According to PBE+SOC, a two-dimensional (2D) nanosheet of molybdenum trioxide (in-plane strain: +0.75%, biaxial) has an E<sub>vac</sub> − E<sub>VBM</sub> of 8.20 eV.
According to PET-OMat-S (machine-learned potential), Si<sub>4</sub>GeSn<sub>3</sub> (space group No. 3) has a lowest zone-center optical phonon frequency (negative if imaginary) of 49.37 cm^-1.
According to DFT-PBEsol, CaHfO2 (space group R3m) (on the lattice of SrHfO2) has a mean nearest-neighbour distance of 2.108 angstrom and a Ca-site bond length averaged over the 3 nearest neighbours of 2.348 angstrom.
At the SevenNet-l3i5 (machine-learned potential) level, WAl<sub>3</sub> (space group No. 139) shows a formation energy per atom of -0.24 eV/atom.